DFT results

## SnTe₂Se₆ in #12
r²SCAN+rVV10 results
gap slope with pressure: -61.8 meV/GPa
calculated gap slope with log volume: 1.59 eV
calculated least direct gap slope with log volume: 1.22 eV
hydrostatic bulk modulus: 25.7 GPa

## Ba₆Pd₂Au intermetallic in #12
r²SCAN+rVV10 results
shear modulus: 6.1 GPa
Young's modulus: 15.8 GPa
Poisson ratio: 0.30
density: 5.03 g/cm³
hydrostatic bulk modulus: 12.3 GPa
universal anisotropy index: 0.75

## Sc₃Zr₂In₃ intermetallic in #71
r²SCAN results
states at the Fermi level: 0.65 per eV per atom

## BaPd₂PtGa₄ intermetallic in #166
r²SCAN results
colour CIELAB (L*): 80
colour CIELAB (a*): -1
colour CIELAB (b*): 23
colour CIELAB (C*): 23

## Ca₁₂MgZn₅ intermetallic in #71
r²SCAN results
mean Bader charge (Ca): 1.13 e
mean Bader charge (Mg): -2.61 e
mean Bader charge (Zn): -2.19 e

## magnesium beryllium sulfide (MgBeS₂) in #8
r²SCAN with spin–orbit coupling results
valence spin splitting: 0.00 meV
valence spin splitting coefficient α: 0.08 eV Å
conduction spin splitting: 0.00 meV

## indium uranium iodide (In₃UI₇) in #1
r²SCAN+U results
electrons per atom (filled shells, I 5p): 5.2
band centre from the valence band top (filled shells, I 5p): -1.98 eV

## potassium thallium copper chloride (K₂TlCuCl₆) in #87
HSE results
calculated band gap: 0.00 eV

## EuTiO3Br in C2/m
r²SCAN results
effective density of valence states at 300 K: 2.4e+20 per cm³
distance to the next valence band of its spin: 0.00 eV
distance to the valence top of the other spin: 0.42 eV

## Pd₂Cu₅Al intermetallic in #55
r²SCAN results
interband ε2 (0.5 eV): 99
interband ε2 (0.75 eV): 86
interband ε2 (1 eV): 56
interband ε2 (1.25 eV): 27
interband ε2 (1.5 eV): 17
interband ε2 (2 eV): 12

## plutonium vanadium nitride (PuV₄N₄) in #87
r²SCAN results
states at Fermi level with spin-orbit coupling: 0.56 per eV per atom

## palladium zirconium silicide (Pd₂ZrSi) in #63
r²SCAN results
reflectance (450 nm): 51 %
reflectance (550 nm): 53 %
reflectance (633 nm): 52 %
reflectance (650 nm): 52 %